| compound | space group | method | result |
|---|---|---|---|
| NaAgCdSe2 | P3m1 | PET-MAD-S 1.6 (machine-learned potential) | G_H 14.46 GPa; aggregate Young's modulus Y (VRH) 37.89 GPa; single-crystal elastic constant C11 67.51 GPa; single-crystal elastic constant C12 32.02 GPa; single-crystal elastic constant C13 17.40 GPa; single-crystal elastic constant C33 43.39 GPa |
| Hf2GeSb | P63/mmc | r²SCAN+SOC | DOS within ~0.4 eV of E_F 0.436 states/eV per atom |